DFT results

| Formula | Symmetry | Case | Theory | Remark | Result |
|---|---|---|---|---|---|
| regular Si-Si bond with added S near the interface of Si4O5N2 on Si(001) | - | z = 0.1 Å into amorphous Si4O5N2, with z = 0 at interface 2 | HSE06 | one site in one model; the passivant doesn't stay bonded at the defect | M_tot (spin) for charge state -2 0.00 μ_B; length of the shortest bond formed by the S atom, with Si, charge state -2 2.205 Å; IAO partial charge on S (charge state -2) -0.66 e |
| perovskite-phase BaTiO3 with Sr occupying 2 of the Ba sites and Zr occupying 2 of the Ti sites in 8 formula units | - | one SQS supercell, lattice and ions fully relaxed | PBEsol | not checked against measurements | E − 0.75 E(perovskite BaTiO3) − 0.25 E(perovskite SrZrO3) 21.6 meV per formula unit |
| clean (0001) face of β-Si3N4 | - | reaction WF5* → WF4* + F* (further dissociation; following WF6 → WF5* + F*; the grafted W is bonded to three N of the surface), periodic surface cell, 1.50 nm² | r2SCAN+rVV10 | the starting surface has a lower form | bond distance of the new F-Si bond in the product state 1.58 Å |
| amorphous Al2O3 on β-Ga2O3(-201) | - | Al atom (bonded to 3 O at 1.79 to 1.93 Å; 1.7 Å from the defect's centre; 2.5 Å into the amorphous Al2O3 from the interface) at an O vacancy (charge 0; 1.9 Å into the amorphous Al2O3 from the interface) in a stack | r2SCAN ΔSCF on HSE06 geometries | atoms' shifts narrowly missed their lab check; one small model of the interface; the glass has partly ordered; the frozen core made Al's shifts 12% off in test molecules | aluminum 2p binding energy minus its average over the interior of the amorphous Al2O3 lacking the defect -0.79 eV |
| reactant complex (RC) for the ligand-exchange reaction Ta(CH3)2Br3 + Al(CH3)3 → Ta(CH3)3Br2 + Al(CH3)2Br in the gas phase | - | spin singlet | ωB97X-D3(BJ) | - | r(Ta–Br) of the scissile bond 2.53 Å; Mayer bond order of the Ta–Br bond broken in the reaction 0.91; r(Al–C) of the scissile bond 1.97 Å; Mayer bond order of the Al–C bond broken in the reaction 1.04; r(Ta–C) for the bond made in the reaction 4.35 Å; Ta-C Mayer bond order (bond formed by the reaction) 0.00 |
| monoclinic hafnia | P21/c | Al-Nb pair (Al(Hf)–Nb(Hf)), charge +1, spin 1/2, about C1 symmetry, nucleus: O with 3 Hf at 2.03 to 2.16 Å, 2.76 Å from the atom with the most spin | r2SCAN on HSE06 geometries | a lower, rearranged state exists; in a test radical the isotropic part was over 25% off the all-electron value | Fermi contact hyperfine coupling a_iso of ¹⁷O -11.4 MHz; axial component of the ¹⁷O hyperfine tensor, (A∥ − A_iso)/2 -9.56 MHz |
| amorphous In-Zn oxide (In:Zn = 1:1) | - | In atom (with a share of the trapped electrons; neighbours O at 2.08, 2.14, 2.31 and 2.39 Å; nearest metal Zn at 2.51 Å; 3.5 Å from the defect) at interstitial H (charge -1; as a hydroxyl; nearest metals Zn at 2.5 Å, In at 2.6 Å, In at 2.8 Å, Zn at 2.8 Å and In at 3.5 Å) | r2SCAN ΔSCF | not checked against measurements; a learned potential made the glass; it may ionize in a larger cell; metals trap two of the electrons, and in HSE06 such forms are almost never as stable as charge +1; includes a lasting rearrangement of the glass; without the cell's charged background, about 0.2 eV higher per unit of positive charge | In 3d core-level binding energy shift relative to the In average in the defect-free film -0.41 eV |
| B diffusion along the Σ7 (321)[-111] symmetric tilt grain boundary in bcc W | - | - | r2SCAN | this method missed its lab check | boron interstitial migration energy in the [-111] direction 0.89 eV; boron interstitial migration energy in the [1-45] direction 4.52 eV |
| Ga-Zn-O in the amorphous phase (Ga:Zn at. ratio 2:1) | - | O atom (neighbours Ga at 1.85 Å (which has 5 O), Ga at 1.94 Å (5 O), Ga at 1.97 Å (5 O)), pristine, quenched model 2, 1 eV broadening, energies calibrated against the measured ZnO peak | r2SCAN with a full core hole | not checked against measurements; a learned potential made the glass | X-ray absorption cross-section σ at O K-edge peak 1 of 3 1.25 Mb; σ_peak (O K-edge, 2nd of 3 peaks) 0.73 Mb; maximum cross-section of the 3rd of 3 peaks in the O K-edge absorption spectrum 0.66 Mb |
| W on Te's site in free-standing monolayer 2H-MoTe2 | - | - | rev-vdW-DF2 | a lower bound, as the guest's own compounds aren't counted; not checked against measurements | E_form of the neutral defect, Mo-rich, W reference: bcc bulk 4.28 eV; E_form of the neutral defect, Te-rich, W reference: bcc bulk 4.55 eV |
| Si3Ge:N (P-4m2, [N] = 2.5×10²⁰ cm⁻³, 0.694% of Si sites) | - | ordered alloy, neutral-dopant supercell, site adjacent to 4 Si atoms, cell held at the pristine r2SCAN lattice, mirror-only site symmetry, spin-orbit coupling omitted | TASK on r2SCAN geometries | not checked against measurements | net magnetic moment per dopant 1 μ_B; spin magnetic moment at the N site 0.05 μ_B; contribution of N's neighbours to the magnetic moment 0.28 μ_B |
| Si–Ge scission in SiGe by F⁻(aq) with NH4⁺(aq) (cluster model: SiH(GeH3)2-GeH3) | - | explicit solvation by 3 extra waters, 1 molar etchant in preassociated form, associative channel | LC-ωPBE-D3(BJ)/SMD//B3LYP-D4 | this method missed its lab check; no saddle was found, so a constrained structure stands in for it; in ωB97M-V/SMD it lies below a neighboring minimum, so is no barrier from that side | Gibbs energy of activation Δ‡G for TS1 measured from the isolated reactants (formation of the Si-F bond, 25 °C) 67.3 kJ/mol |
| Ti3SiC2 | P63/mmc | H trapped at a vacancy of Ti, the lowest of the inequivalent Ti sites, H next to 3 Ti, one Si atom moved from its own site to a site of Ti, including the vacancy's formation, H taken from H2 gas, removed Ti referred to the pure element | RPBE on rescaled r2SCAN geometries | not checked against measurements | energy of solution ΔE_sol (ZPE not included) 3.98 eV; dissolution energy with r2SCAN zero-point correction 4.05 eV |
| hydrolysis by water of the Si-Si bond of SiF3-SiF3 in aqueous solution (cluster model of silicon) | - | 3 additional explicit water molecules, pure water, associative mechanism | r2SCAN-D4/SMD//B3LYP-D4 | this method missed its lab check; the change with temperature is unreliable | log10 of the per-bond transition state theory rate in s⁻¹ at 80 °C in pure H2O 3.9; log10 of the per-bond transition state theory rate in s⁻¹ at 160 °C in pure H2O 5.6 |
| Ge–Ge bond scission in GeH(OH)2-GeH3 (Ge cluster model) by aqueous HF2⁻ in the presence of NH4⁺ | - | explicit solvation by 3 extra waters, 1 molar etchant in preassociated form, associative channel | ωB97M-V/C-PCM//B3LYP-D4 | this method missed its lab check; the change with temperature is unreliable; ωB97M-V's barriers for Ge and SiGe are far above those from measured etch rates | log10 of the reaction rate per bond in 1/s from the Eyring equation at 80 °C with the preassociated etchant complex at 1 M -8.0 |
| SiO2(101) (α-cristobalite, 4.9 single silanols/nm²) | - | band of the bend of OH bonded to Si (mixed with the Si-O stretch of OH bonded to Si; motion of the slab's own bonds; one mode per cell) at the reacting site before the step O-MoCl3(OH)* + H2O → O-MoCl2(OH)2* + HCl (earlier: MoCl5 binds at O-H and loses Cl as HCl, then H2O replaces the grafted group's Cl with OH, releasing HCl), supercell cross-section 1.6 nm² | rev-vdW-DF2 | such values missed their lab check in r2SCAN+rVV10 | vibrational frequency in the harmonic approximation 970 cm-1 |